First-principles data

- Sc3In3AlN7 (space group R3m): r²SCAN average electron effective mass 0.51 m₀
- ordered In$_{0.5}$Ga$_{0.25}$Al$_{0.25}$P (space group Amm2): PET-OMAD-S (machine-learned potential) atomic volume 22.7 Å^3/atom
- half-Heusler TiPtGe, +1.6% biaxial strain in the (001) plane: GW (G0W0@PBE) calculated minimum vertical band gap 1.973 eV
- ordered Na$_{0.6}$Li$_{0.4}$I (space group Imm2): GGA-PBEsol ΔE$_{f}$ -1.36 eV/atom
- Ca$_{2}$ZnO$_{3}$ (calcium zinc oxide) (space group Immm): GGA-PBEsol (remark: doubtful) mean high-frequency relative permittivity 4.573, direction-averaged n(0) 2.139
- ScAuAg (space group I4mm), -1% uniaxial strain along [110]: r²SCAN+SOC density of states within about 0.2 eV of the Fermi energy 0.345 states/eV per atom, average band velocity magnitude at E$_{F}$ 5.647 10⁵ m/s, strain energy 1.084 meV/atom, uniaxial stress (+ tensile, − compressive) -1.879 GPa
- InGa$_{3}$Al$_{2}$As$_{6}$ (indium gallium aluminum arsenide) (space group Pmm2): PET-OMAD-S+D3(BJ) (machine-learned potential) directionally averaged lattice thermal conductivity κ$_{L}$ at 300 K 13.68 W/m·K, κ$_{l}$,avg (300 K, no isotope scattering) 13.77 W/m·K
- ordered LiBa$_{0.5}$Ca$_{0.5}$As (space group P-3m1): GGA-PBEsol cell length a 4.507 Å, unit-cell parameter c 7.814 Å, density 4.121 g/cm³, mean distance to the closest neighbouring atom 2.807 Å
- intermetallic MgTaAu$_{2}$ (space group P4/mmm): r²SCAN intrinsic resistivity at 300 K 15.9 uOhm cm
- Ba$_{2}$N$_{2}$F (space group C2/c): r²SCAN+D3(BJ)+SOC atomic volume 19.5 Å^3/atom
- InGaAlAs$_{3}$ (indium gallium aluminum arsenide) (space group P3m1), +1.5% uniaxial strain along [0001]: r²SCAN atomic volume 24.9 Å^3/atom
- RbTaSCl$_{4}$ (space group C2), -2% biaxial strain in the (010) plane: r²SCAN atomic volume 28.5 Å^3/atom
- Ca$_{2}$Hf$_{3}$O$_{8}$ (calcium hafnium oxide) (space group C2/m): vdW-DF-cx calculated VBM–CBM gap 4.18 eV
- rhombohedral CaCoCu2 (space group #160): r²SCAN wavenumber of the lowest-lying optical phonon at the Brillouin zone centre (negative if imaginary) 86.17 cm⁻¹
- Sr$_{2}$Cu$_{3}$Ge (strontium copper germanide) (space group R-3m), on the lattice of Sr2Pd3Ge: PBEsol+SOC density of states within about 0.2 eV of the Fermi energy 0.418 states/eV per atom
- Ta2MoWC3 (space group R3m): PET-OMat-S (machine-learned potential) elastic stiffness constant C$_{44}$ 43.19 GPa, Poisson's ratio (Voigt–Reuss–Hill average) 0.365, longitudinal sound speed in the polycrystalline material 5.393 km s⁻¹, v$_{t}$ (polycrystal) 2.489 km s⁻¹, θ$_{D}$ from elastic constants 365.7 K